Simulation summary

[LDA] BiInSe₂ in R3m, +0.5% uniaxial deformation along [11̄00] (remark: doubtful: the k-points may have missed a band edge, or a crossing of bands): average electron effective mass = 0.19 mₑ
[MGGAC] ordered Sr₀.₅Ca₀.₅O in P3̄m1: average electron effective mass = 0.77 mₑ
[LDA] ordered Cs₁.₅Rb₀.₂₅K₀.₂₅AuP in Cm: average electron effective mass = 0.37 mₑ
[PBEsol] Mn₂HfSr₃O₉ in P3̄m1 (remark: doubtful): average electron effective mass = 0.58 mₑ
[LDA] ordered SnSe₀.₇₅Te₀.₂₅, atomically thin sheet, in-plane εxx = εyy = +0.75% (remark: doubtful): average electron effective mass = 0.16 mₑ
[rVV10] C₄H₆N₂S₂Sn in Pmmn, pressure: 3 GPa: average electron effective mass = 0.90 mₑ
[r2SCAN] ordered Ba₀.₅Sr₀.₅Se₀.₇₅Te₀.₂₅ in I4/mmm, pressure: 8 GPa: average electron effective mass = 0.35 mₑ
[r²SCAN+D3(BJ)] potassium tetratitanate (K₂Ti₄O₉) in C2/m, pressure: 4 GPa (remark: doubtful): average electron effective mass = 2.51 mₑ
[MS-PBEl] Ge₂H₄O₂SSe in Pc: average electron effective mass = 0.77 mₑ
[HISS] alpha-oxygen (O), pressure: 3 GPa: average electron effective mass = 1.46 mₑ
[WC] CdLi₂SiS₂Te₂ in C2: average electron effective mass = 0.20 mₑ
[r2SCAN] lutetium oxyfluoride (LuOF) in R3̄m, lattice parameters set to TbOF values: average electron effective mass = 0.41 mₑ
[rVV10] α-lead(II) oxide in P4/nmm: average electron effective mass = 0.31 mₑ
[HLE16] InNaSb in P1 (remark: doubtful): average electron effective mass = 0.30 mₑ
[r²SCAN+D3(BJ)] C6H6N2OTe2 in P21 (remark: doubtful): average electron effective mass = 6.89 mₑ
[PBEsol] Ca₄N₂Se in Cmcm: average electron effective mass = 0.34 mₑ
[r2SCAN] Sn₂CdPb₂S₅ in R3̄m (remark: doubtful): average electron effective mass = 0.30 mₑ
[vdW-DF-C09] silicon tetrafluoride (SiF₄) in C2/c, +2% (001) biaxial strain, out-of-plane dimension fixed: average electron effective mass = 0.66 mₑ
[PBEsol+D3] silver thiophosphate (Ag₃PS₄) in Pmn2₁: average electron effective mass = 0.23 mₑ
[rev-vdW-DF2] δ-gallium selenide in P6₃mc, +1.2% shear deformation between [112̄0] and [0001]: average electron effective mass = 0.10 mₑ [measured: unstrained GaSe (hexagonal, P63/mmc): electron mass = 0.5 m_e (in the basal plane)]
[PBEsol] cesium hexafluoromanganate(IV) (Cs₂MnF₆) in P3̄m1, (0001)-plane biaxial strain: +1% (remark: doubtful): average electron effective mass = 9.32 mₑ
[HISS] krypton (Kr) in Fm3̄m, pressure: 8 GPa: average electron effective mass = 0.34 mₑ [measured: Kr (solid, Fm-3m) at ambient pressure: electron mass = 0.5 m_e (from Wannier series of methyl iodide impurity, impurity absorption spectra)]
[r2SCAN] BiSr₂CsO₅ in Immm, lattice parameters set to RbSr₂BiO₅ values: average electron effective mass = 0.58 mₑ
[r²SCAN+rVV10] GeAs₄STe₆ in P3̄m1: average electron effective mass = 0.19 mₑ